Simulation summary

With MACE-MPA-0 (machine-learned potential), we obtain for ordered ZnS0.5Se0.5 (I-42d) a Γ-point frequency of the computational cell's topmost phonon branch of 286.2 cm-1.